{"formula": "ordered Ga0.25Al0.75P", "sg": "P-43m", "case": "Ge substitutional on Al (Ge_Al), an ordered alloy", "xc": "HSE06", "nearest-neighbour Ge–P distance, charge state +1 [Å]": 2.35, "germanium displacement from the lattice site in the +1 charge state [Å]": 0.01}